Calculated properties

According to PBEsol on rescaled r²SCAN geometries, interstitial Cl in Ni2Si (Pnma) (under 1 bar each of HCl and H2, if no compound forms) (remark: not checked against measurements; the small cell strains the interstitial, raising its energy) has a base-10 logarithm of the solid solubility of chlorine at 100 °C in atoms per matrix atom of -95.1, a base-10 logarithm of the solid solubility of chlorine at 400 °C in atoms per matrix atom of -55.2 and a base-10 logarithm of the solid solubility of chlorine at 800 °C in atoms per matrix atom of -36.6.
At the ωB97M-V//ωB97X-D3(BJ) level, vapor-phase SiH2Cl2 addition to RuOF4 producing Ru(SiH2ClO)ClF4 (remark: not checked against measurements; spin-contaminated; a species has a lower, rearranged form) shows a molar reaction enthalpy ΔrH at T = 298 K of 18.3 kJ mol⁻¹, a reaction Gibbs energy ΔrG at 100 °C and 1 bar of 75.5 kJ mol⁻¹, a reaction Gibbs energy ΔrG at 200 °C and 1 bar of 91.0 kJ mol⁻¹, a reaction Gibbs energy ΔrG at 300 °C and 1 bar of 106.2 kJ mol⁻¹ and a reaction Gibbs energy ΔrG at 400 °C and 1 bar of 121.2 kJ mol⁻¹.
According to r²SCAN+rVV10, a single Pd adatom on Ag(100) (remark: this method missed its lab check on barriers) has a lowest-barrier direction's hop activation energy of 0.843 eV and an adatom–surface atom exchange barrier, Eex of 0.609 eV.
According to harmonic transition-state theory on optB88-vdW//rev-vdW-DF2, the formation of CH2* and O* from HCHO* on the Rh(111) slab with EtCp preadsorbed at a surface density of 1.9 nm⁻² (1.57 nm² surface supercell) (remark: the same calculation in rev-vdW-DF2 missed its lab check on clean surfaces' barriers; any barrier to entering the layer is left out) has a log10 of the reactive uptake coefficient at 300 °C, excluding site blocking by the layer of -3.8.
According to RPBE on r²SCAN geometries, Sb substituting for Ti in amorphous Ti42Si8N50 (average over sites) (remark: not checked against measurements; a learned potential made the glass; some hops differ from the host atom's; other atoms move most in some hops; sites were chosen for an easy hop of the host's atom) has a relative activation energy for vacancy hopping vs Ti (barrier difference less binding) of -0.51 eV.
According to LAK on r²SCAN geometries, a Ga atom (bonded to 4 O at 1.81 to 1.94 Å) (the higher in coupling of 2 such) in amorphous Ga-Zn oxide (Ga:Zn = 2:1) (defect-free, quenched sample 7) (remark: such values missed their lab check; a learned potential made the glass) has a ⁷¹Ga NMR quadrupolar coupling parameter C_Q of 21.2 MHz.
According to r2SCAN, an O atom (bonded to 4 In; 2.77 Å from the defect) at an O vacancy holding two H (charge +2; as one H on metal and a hydroxyl; the missing O was bonded to 3 In; nearest metals In at 2.2 Å, In at 2.3 Å, In at 2.4 Å, In at 3.2 Å and In at 3.2 Å) in am-In2O3 (remark: such values missed their lab check; a learned potential made the glass) has a nuclear quadrupole coupling constant C_Q of ¹⁷O of 1.96 MHz and an EFG tensor asymmetry of 0.49.
According to r²SCAN+rVV10, the etch step (*Cl)3(*O)(*OH)ZrCl → the surface without it + ZrCl4(g) (ZrCl4 leaving; once the site has reacted with 4 HCl) on clean m-ZrO2 (001) surface (1.07 nm² supercell) (remark: the surface is metastable, as it has a lower form) has a vacuum-referenced highest occupied eigenvalue of the slab prior to the step of -7.43 eV, an energy of the lowest unoccupied state of the initial slab, referenced to vacuum of -3.91 eV, a vacuum-aligned highest occupied level of the product slab, free of gaseous products of -6.22 eV and a vacuum-referenced energy of the slab's lowest unoccupied state after reaction and desorption of any volatile product of -2.25 eV.
At the rev-vdW-DF2 level, H(ads) on NbSi2(10-12) (Si termination, Cl precoverage 3.9 nm⁻²) (1.53 nm² surface supercell) shows a net charge of the adsorbed species by Bader analysis of -0.62 e, a ΔWF on adsorption of 0.06 eV and a highest harmonic wavenumber of the adsorbate of 1971 1/cm.
At the HISS level, a pair made of a C substitutional on N and an Al monovacancy (C_N–V_Al) in wurtzite AlN (N↑ − N↓ equivalent to 0 μB at q = +2 and 1 μB at q = +1) (remark: it has rearranged away from the named sites; the same atoms are lower as another defect; one charge is never the lowest (negative U); an unsure charge correction; such values missed their lab check) shows a luminescence band width at 0 K for capture of an electron by the defect with charge +2 of 0.63 eV and a luminescence band width at 0 K for capture of a hole by the defect with charge +1 of 0.67 eV.
According to binary-encounter-Bethe (BEB) theory on Hartree-Fock orbitals with an ωB97M-V threshold, gaseous TeCl(OSiMe3) (name: chloro(trimethylsiloxo)tellurium) (remark: not checked against measurements) has an electron-impact TICS at 10 eV of 0.500 Å², an electron-impact TICS at 12 eV of 1.11 Å², an electron-impact TICS at 15 eV of 2.96 Å², an electron-impact TICS at 20 eV of 7.73 Å², an electron-impact TICS at 30 eV of 14.3 Å² and an electron-impact TICS at 50 eV of 19.5 Å².
According to r²SCAN+rVV10, the reaction SnI* + F* + HI(g) → SnI2* + HF(g) at a top Sn atom (originally bonded to 6 F) on (001) SnF4 surface (surface unit cell of 1.65 nm²) (remark: not checked against measurements; a state may be metastable) has a reaction energy of the ligand's uptake of 0.74 eV.
At the PBEsol ΔSCF on HSE06 geometries level, an In atom (bonded to 6 O at 2.01 to 2.48 Å; 1.6 Å from the defect's centre; 2.5 Å into the amorphous InGaZnO4 from the interface) at a Ga vacancy with added H (charge 0; 1.3 Å into the amorphous InGaZnO4 from the interface) in a stack of amorphous SiO2 on an amorphous InGaZnO4 substrate (structural model 2) (remark: atoms' shifts narrowly missed their lab check; one small model of the interface; includes a wider rearrangement of the stack; atoms move off their sites) shows a ΔEB(In 3d) referenced to the average line position inside the a-InGaZnO4 layer without the defect of 0.23 eV, an initial-state In 3d CLS vs. the mean line of the defect-free a-InGaZnO4 interior of 0.19 eV and a core-hole screening part of the indium 3d XPS peak shift from the mean position inside the defect-free amorphous InGaZnO4 layer of 0.04 eV.
At the ωB97M-V/SMD//B3LYP-D4 level, the aqueous cleavage of the Si-N bond of Si(CH3)2(NH2)-NHSiH3 (a cluster model of SiCN) by F⁻ with NH4⁺ (3 further explicit waters, etchant at 1 mol/L, its parts already together, associative path) (remark: this method missed its lab check) shows a reactant complex (RC) electronic energy relative to infinitely separated reactants of -41.1 kJ mol⁻¹, a ΔEel(separated reactants → TS1, Si–F formation + H transfer) of 8.9 kJ mol⁻¹, an electronic energy of the adduct intermediate relative to the separated reactants of -28.0 kJ mol⁻¹, a ΔE_elec of the Si–N bond-breaking transition state TS2 vs. separated reactants of -28.3 kJ mol⁻¹ and an electronic energy ΔE of the product complex referenced to the free reactants of -88.9 kJ mol⁻¹.
According to rev-vdW-DF2, Ni(CO)4 adsorbed on Si-terminated NiSi2(111) with 15.6 × 10¹⁴ atoms/cm² of predeposited Si (1.15 nm² surface supercell) has a r(Ni–C) within the adsorbate of 1.81 Å and a r(C–O) within the adsorbate of 1.15 Å.
At the r²SCAN+rVV10 level, the ligand transfer F* + SiCl3(CH3) → Cl* + SiFCl2(CH3), which hands Cl to a top Si atom (originally bonded to 3 N and 1 F) on β-Si3N4(0001) with 6.0 F and 6.0 NH per nm² (1.50 nm² cell) shows an interatomic Cl-Si distance in the activated complex (bond made by the reaction) of 2.39 Å, an interatomic Si-F distance in the activated complex (bond made by the reaction) of 1.70 Å, a r(Si-Cl) at the TS, bond broken of 2.44 Å, a r(F-Si) at the TS, bond broken of 2.11 Å and a lower bound for the TS imaginary mode (magnitude) of 125 1/cm.
At the rev-vdW-DF2 level, Ti in place of one Si atom in the top plane of the Si/Ti-terminated TiSi(210) surface (axes b < c < a) (remark: this method missed its lab check on pure metals) shows a Ti_Si defect formation energy with chemical potentials from solid Ti and solid Si of 2.50 eV and a segregation energy E_seg with respect to the same type of site at a depth of 5.0 Å (negative if this site is favoured) of -0.13 eV.
According to a mean-field microkinetic model on rev-vdW-DF2 (worse than guessing on published processes), PtSi deposition on the Si-terminated (011) face of PtSi (indexed with b < a < c) by thermal ALD with successive exposures to Pt(PF3)4 and SiH4 (doses: 10 Pa for 2 s then 100 Pa for 10 s, with 5 s purges) (remark: this model missed its lab check; growth from the precursor alone may be false; its growth probably isn't truly self-limited; saturation is unsure, as dense layers rebuild the surface; unlimited, CVD-like growth from an endless supply of gas) has a net areal density of Pt atoms added per cycle at 300 °C of 1.2 atoms/nm² and a net areal density of Si atoms added per cycle at 300 °C of 1.2 atoms/nm².
At the LAK on r²SCAN geometries level, an O atom (bonded to 4 Zn at 1.89 to 2.05 Å) in non-crystalline In-Zn oxide of metal composition In:Zn = 1:5 (pristine structure from quench run 5) (remark: such values missed their lab check; a learned potential made the glass) shows a nuclear quadrupole coupling constant C_Q of ¹⁷O of -1.81 MHz.
According to DD-PBE0 on HSE06 geometries, a pair made of a Ba substitutional on Hf and a N substitutional on O (Ba_Hf–N_O) in monoclinic HfO2 (charge +2, spin 1/2, on the O site with 3 Hf at a mean 2.08 Å, about C1 symmetry, nucleus: Hf with 6 O at 2.00 to 2.22 Å, 3.26 Å from the atom with the most spin) (remark: the isotropic part lacks core polarization) has an isotropic hyperfine coupling constant of ¹⁷⁷Hf of 6.38 MHz and a ¹⁷⁷Hf anisotropic hyperfine parameter b (A∥ = a + 2b) of 1.31 MHz.
At the r²SCAN+rVV10 level, one CH4 molecule in amorphous GeSe2 (at one cell's bottleneck, centred 1.84 Å from the nearest atom of the undisturbed glass, closest contact H to Se 2.52 Å) (remark: not checked against measurements; a learned potential made the glass; the gas only turns or shifts at the saddle; the barrier is only a lower bound for its path; a lower path may be missing; counted from a lower form of the glass) shows a diffusion energy barrier ΔE_diff (top of the easiest pathway through the glass, with the lowest-energy site as zero) of 1.23 eV.
At the transition-state theory on RPBE//r²SCAN+rVV10 level, the etch step (*Ge)(*GeH)GeF2 + HF(g) + HF(g) → (*Ge)GeF3 + *GeH2 + HF(g) (HF breaking the Ge-Ge chain bond, with a second HF as the proton's relay; once the site has reacted with 1 HF) on Ge(110):H (1 H per top Ge) (1.36 nm² supercell) (remark: r2SCAN+rVV10 missed its lab check on barriers) shows a log10 of the forward rate constant (s⁻¹) at 25 °C, starting from the adsorbed reactant of -20.0, a log10 of the forward rate constant (s⁻¹) at 250 °C, starting from the adsorbed reactant of -6.4 and a log10 of the forward rate constant (s⁻¹) at 600 °C, starting from the adsorbed reactant of 0.8.
At the r²SCAN + Kubo-Greenwood on PBEsol geometries level, antisite disorder in Al2La (Fd-3m) (long-range order parameter 0.01, where 1 is ordered and 0 random, atoms at rest, averaged over directions) (remark: not checked against measurements; the lattice partly rebuilt itself on relaxing; a cell changed shape, which a film might not allow; not fully relaxed) shows a residual (zero-temperature) resistivity of 164 μΩ cm.
At the HSE06 level, interstitial H near the interface of SiO2 on Si(001) (model 2) (1.1 Å into the Si from interface 1, bonded to 2 Si at charge +1, bonded to 1 Si at charge -1) (remark: one site in one model; its depth differs with its charge) shows a total spin magnetisation in charge state -1 of 0.00 μ_B, a shortest bond distance from the H atom, to a neighbouring Si, charge state -1 of 1.631 Å and a q_IAO(H), charge state -1 of -0.23 e.